Within HSE06, a Be dopant on a Si site (BeSi) in zinc-blende SiC (3C polytype, charge -1, spin 1/2, about C3v symmetry, nucleus: Si with 4 C at 1.86 to 1.90 Å, 1.86 Å from the atom with the most spin, mean of 3 alike) (remark: the isotropic part lacks core polarization) is found to have a Si-29 contact hyperfine constant of 26.5 MHz and a ²⁹Si dipolar hyperfine coupling T (A∥ = a_iso + 2T) of 0.73 MHz.
Au on Si's site next to Ge on Si's site in diamond cubic Si (Fd-3m) (charge 0, spin 3/2, about C3v symmetry, nucleus: Si with 4 Si at 2.36 Å, 5.94 Å from the atom with the most spin, mean of 6 alike) was studied in DD-PBE0 on HSE06 geometries (remark: the ground state is unsure; the isotropic part lacks core polarization), where its Si-29 contact hyperfine constant equals -7.08 MHz and its ²⁹Si dipolar hyperfine coupling T (A∥ = a_iso + 2T) equals -1.52 MHz.